DFT results

formula & space group & theory & result \\
\hline
MgZnPo2 & I-42d & r2SCAN+rVV10 & effective hole mass parallel to the ab plane 0.63 m_e; m_h* along c 0.60 m_e \\
Tl2ScPuSe4 & P2/m & r2SCAN+rVV10 & hole effective mass along the b axis 4.2 m_e \\
Fe4OF7 & Cm & r2SCAN+U & hole effective mass along the b axis 15 m_e \\
Cs3MoBr7 & Cm & r2SCAN+U+rVV10 & hole effective mass along the b axis 2.0 m_e; m* of holes at 6° from the a-axis 3.3 m_e; hole effective mass m_h* at 6° from the (001) normal 11 m_e \\
In2S3 & R-3 & r2SCAN meta-GGA & effective hole mass parallel to the ab plane 0.78 m_e; m_h* along c 2.9 m_e \\
KVPS5 & C2/m & r2SCAN+rVV10 & hole effective mass along the b axis 1.0 m_e; hole effective mass m_h* at 20° from the (001) normal 6.2 m_e; m* of holes at 20° from the a-axis 17 m_e \\
Mg2(BO3)F & Pnma & r2SCAN meta-GGA & m_h* (∥ a) 4.8 m_e; m_h* along c 13 m_e; hole effective mass along the b axis 27 m_e \\
BaBi2S4 & Cmcm & r2SCAN+rVV10 & m_h* along c 0.62 m_e; m_h* (∥ a) 0.77 m_e; hole effective mass along the b axis 1.9 m_e \\
SrW2O6 & C2/m & r2SCAN+U & m* of holes at 39° from the c-axis 2.4 m_e; hole effective mass along the b axis 5.5 m_e; hole effective mass m_h* at 39° from the (100) normal 15 m_e \\
GaP3O9 & P21/c & r2SCAN meta-GGA & m* of holes at 4° from the c-axis 5.4 m_e; hole effective mass along the b axis 7.9 m_e; hole effective mass m_h* at 4° from the (100) normal 18 m_e \\
Ca2NiTe4O10Cl2 & P-1 & r2SCAN+U & m* of holes at 3° from the a-axis 2.2 m_e; hole effective mass m_h* at 7° from the (001) normal 26 m_e; hole effective mass m_h* at 12° from the b* axis 35 m_e \\
BiAuS2 & P1 & r2SCAN+rVV10 & hole mass along an axis tilted 19° from [1−10] 0.41 m_e; hole mass along an axis tilted 16° from [101] 0.73 m_e; hole mass along an axis tilted 23° from [11−1] 1.9 m_e \\
K2CuCl3F & Amm2 & r2SCAN+rVV10 & hole effective mass along the b axis 1.5 m_e; m_h* along c 4.8 m_e \\
SrNb2O3(PO4)2 & R-3m & r2SCAN meta-GGA & effective hole mass parallel to the ab plane 3.0 m_e; m_h* along c 2.6 m_e \\
C15H18N2O4S & P-1 & r2SCAN+rVV10 & m* of holes at 11° from the c-axis 12 m_e; hole effective mass m_h* at 16° from the b* axis 28 m_e \\
Bi2In4S9 & P-3c1 & r2SCAN meta-GGA & effective hole mass parallel to the ab plane 1.6 m_e; m_h* along c 1.3 m_e \\
AgAl5Te8 & P-42m & r2SCAN+rVV10 & effective hole mass parallel to the ab plane 0.52 m_e; m_h* along c 26 m_e \\
BaGaIO6 & P312 & r2SCAN meta-GGA & effective hole mass parallel to the ab plane 5.7 m_e; m_h* along c 3.4 m_e \\
C10H6Br2 & Pnma & r2SCAN+rVV10 & hole effective mass along the b axis 4.7 m_e; m_h* (∥ a) 4.9 m_e; m_h* along c 7.9 m_e \\
angelellite (Fe4O3(AsO4)2) & - & r2SCAN+U & hole effective mass at 13° from the b axis 3.6 m_e; hole effective mass m_h* at 21° from the (100) normal 6.8 m_e; m* of holes at 25° from the c-axis 8.9 m_e \\
RbIO2Cl2 & Cmcm & r2SCAN+rVV10 & m_h* (∥ a) 4.2 m_e; hole effective mass along the b axis 4.5 m_e; m_h* along c 13 m_e \\
Ba3Mn2IrO9 & R-3m & r2SCAN+U & effective hole mass parallel to the ab plane 14 m_e; m_h* along c 3.1 m_e \\
Mn2SnCl6 & P-31m & r2SCAN+U+rVV10 & effective hole mass parallel to the ab plane 1.8 m_e; m_h* along c 1.0 m_e \\
Na2FeSnF6 & P1 & r2SCAN+U & hole mass along an axis tilted 21° from [11−1] 14 m_e; hole mass along an axis tilted 24° from [1−1−1] 33 m_e \\